Simulation summary

When interstitial H in amorphous In2O3 (in cells of 150 atoms) (150-atom sample no. 5) is calculated with r2SCAN + transition-state theory (remark: a learned potential made the glass; the activation energy is too high, to judge by measurements on In-Ga-Zn oxides), the activation energy of the defect's diffusivity (charge +1, 100 to 400 °C) is 1.18 eV and the log10 of the diffusivity's Arrhenius prefactor in cm²/s (charge +1, 100 to 400 °C) is -1.1.

We ran RPBE on rescaled r2SCAN geometries on Br at a vacancy trap on the Al sublattice of RhAl (rhodium aluminide) [Pm-3m] (Br adjacent to 8 Rh and 6 Al, including the cost of creating the Al vacancy, relative to gas-phase Br2 and pure aluminum) (remark: not checked against measurements) and found that its solution energy (without zero-point energy) is 5.28 eV and its solution energy (with zero-point energy from r2SCAN) is 5.30 eV.

When an As dangling bond (backed by one Al, one Ga and one In) with added NH2 near the interface of Al2O3 on As-terminated In0.5Ga0.5As(001) (depth 0.8 Å in In0.5Ga0.5As from interface 2, between its lower As-terminated (001) face and Al2O3) is calculated with r2SCAN (remark: one site in one model; shallow levels aren't counted; a lower structure may be missing; the passivant also bonds to other atoms), the stable charge across the gap of In0.5Ga0.5As is 0.00 e.

When Y–O bond cleavage in Y(OH)F(H2O)-OY(OH)2(H2O) (a cluster model of Y2O3) by HF2⁻ in aqueous solution (3 additional explicit water molecules, 1 M etchant, pathway in which the metal first binds the incoming group) is calculated with LC-ωPBE-D3(BJ)/SMD//B3LYP-D4 (remark: this method missed its lab check; includes the metal's uptake of water; the metal may hold too few waters; forms with a further bridge, which can be much lower, were left out), the Gibbs energy of the second transition state relative to the separated reactants (Y-F forms, 25 °C) is -91.1 kJ/mol, the Gibbs energy of the second intermediate relative to the separated reactants (with the bond whole and a new group other than water on the metal, 25 °C) is -136.2 kJ/mol and the Gibbs energy of the third transition state relative to the separated reactants (Y-O forms and Y-O breaks, 25 °C) is -88.8 kJ/mol.

We ran r2SCAN on the recoil ejection of Cl from the surface of clean Cu(111) surface after addition of 18.2 Cl/nm² (outermost Cl atom with 2 Cl-Cu bonds to the surface, recoil along the outward surface normal, 0.66 nm² cell, 0 K) (remark: this method missed its lab check on differences between elements' cohesive energies) and found that its frozen-atom removal energy (to take neutral Cl far away with every atom frozen) is 3.82 eV.

When a defect pair of a W substitutional on Hf and interstitial H in HfZrO4 (HZO) [Pc] (polar orthorhombic phase, Hf and Zr in alternate (001) planes, charge -2, spin 1/2, about C1 symmetry, nucleus: O with 2 Zr at 2.11 to 2.26 Å, 1 Hf at 2.27 Å and 1 W at 2.29 Å, 2.29 Å from the atom with the most spin) is calculated with HSE06, the principal ¹⁷O hyperfine value (smallest in size) is -5.08 MHz, the principal ¹⁷O hyperfine value (middle in size) is -5.80 MHz, the principal ¹⁷O hyperfine value (largest in size) is -13.0 MHz and the core-polarization part of the isotropic ¹⁷O hyperfine coupling is 1.02 MHz.

When a Si vacancy with added 2 H near the interface of SiO2 on Si0.75Ge0.25(001) strained to Si (3.5 Å into the Si0.75Ge0.25 from interface 1) is calculated with HSE06 (remark: one site in one model; a nearby site is lower; a lower state of another sort isn't counted; includes a wider rearrangement of the stack; not checked against measurements), the passivation reaction energy (negative if exothermic) exchanging atoms with H2 molecules (Fermi level at mid-gap of Si0.75Ge0.25) is -1.57 eV.

When a C atom (in C2H5O; bonded to 2 H, O and C) of the adsorbed product of the step OH* + EtOH → OEt* + H2O on hydroxylated (001) face of anatase-phase TiO2 bearing 4.7 terminal OH groups per square nanometer (adsorbed at an areal density of 0.78/nm²) is calculated with r2SCAN+rVV10 (remark: the real surface's full reconstruction is left out; the product may have lower forms), the shortest bond length C-H is 1.09 Å, the longest bond length C-H is 1.10 Å, the bond length C-O is 1.44 Å, the bond length C-C is 1.51 Å and the height above the adsorbate-free surface's top heavy atom is 1.3 Å.

When a defect pair of a Nb substitutional on Hf and an O monovacancy in m-hafnia (charge 0, spin 1/2, on the O site with 4 Hf at a mean 2.20 Å, about C1 symmetry, nucleus: O with 1 Nb at 2.04 Å and 2 Hf at 2.05 to 2.11 Å, 2.04 Å from the atom with the most spin) is calculated with r2SCAN on HSE06 geometries (remark: the sign means little, as η is near 1), the quadrupole coupling eQVzz/h of ¹⁷O is 1.43 MHz.

When gaseous PH2(hmds) (name: (bis(trimethylsilyl)amino)phosphine) is calculated with ωB97M-V without VV10//ωB97X-D3(BJ), the dipole moment is 1.01 D.

When the reaction WO2Cl2(g) + 1/2 CH3CH2OH(g) → W(s) + CO2(g) + 2 HCl(g) + 1/2 H2O(g) is calculated with ωB97M(2) with measured sublimation enthalpies (remark: the same calculation in ωB97M-V missed its lab check), the reaction enthalpy at 298 K is 1.70 eV.

When the reaction Ir(MeCp)(chd)* → Ir(chd)* + (MeCp)* on Ir(211) (chd: 1,3-cyclohexadiene) is calculated with RPBE//rev-vdW-DF2 (remark: an adsorbate's ring lies on the surface, and has nearly left its metal), the activation barrier from the adsorbed reactant is 0.74 eV.

We ran r2SCAN+rVV10 on layered hexagonal (held flat) Al0.75Sc0.25N with Hf on 6.25% of the cation sites and compensating vacancies on 2.08% of the cation sites (clamped to the wurtzite phase's (0001) plane at -2% biaxial strain, one quasi-random Al32Sc12Hf3N48 cell) and found that its mean Bader charge of Al is 2.52 e, its mean Bader charge of Sc is 1.85 e, its mean Bader charge of Hf is 2.33 e and its mean Bader charge of N is -2.28 e.

When the transition state for conversion of Rh(CH3O)2F4 and CH3OH into Rh(CH3O)3F3 and HF by homogeneous vapor-phase protonolysis (quartet path) is calculated with ωB97X-D3(BJ), the H-F distance (forming bond) is 0.95 Å and the H-F Mayer bond order (forming bond) is 0.89.

When Ta diffusing interstitially in Pd2Si (palladium silicide) [P-62m] is calculated with r2SCAN (remark: not checked against measurements), the migration barrier (along [001]) is 2.38 eV, the upper bound on the migration barrier (in all three dimensions) is 3.42 eV and the solution energy at the highest saddle (against bulk Ta) is 3.79 eV.

We ran r2SCAN on a defect pair of a Ta substitutional on Zr and an O self-interstitial in baddeleyite (zirconium dioxide) (net charge -1 e) (remark: such values missed their lab check, which had only other elements) and found that its initial-state Zr 3d binding-energy shift from the perfect crystal (one atom 2.6 Å from the defect's centre) is -0.15 eV and its initial-state Zr 3d binding-energy shift from the perfect crystal (one atom 2.7 Å from the defect's centre) is 0.13 eV.